Calculated properties

When Re on Mg's site in MgZn7Se8 (F-43m) (an ordered alloy) is calculated with r²SCAN with HSE06 band edges, the ZPL energy for electron capture by the +2 charge state is 1.81 eV, the reorganization energy for electron capture by the q = +2 defect is 0.20 eV, the mean phonon energy ħω for electron capture at q = +2 is 23 meV, the lower bound on the electron–phonon coupling strength (Huang–Rhys S) for electron capture at defect charge +2 is 8.5, the classical electron capture barrier ΔEb (initial charge +2) is 3.30 eV and the photoluminescence linewidth at 300 K for recombination of a conduction-band electron with the defect in charge state +2 is 0.25 eV.